| compound | space group | theory | heat of formation [eV/atom] |
|---|---|---|---|
| Pa(SO4)2F | P-3m1 | r2SCAN meta-GGA | -2.19 |
| lanthanum nickel silicide (La10NiSi5) | Fmm2 | r2SCAN meta-GGA | -0.60 |
| vanadium oxide (V9O22) | P1 | r2SCAN+U | -2.23 |
| intermetallic NbZn3Ga3 | R-3m | r2SCAN meta-GGA | -0.20 |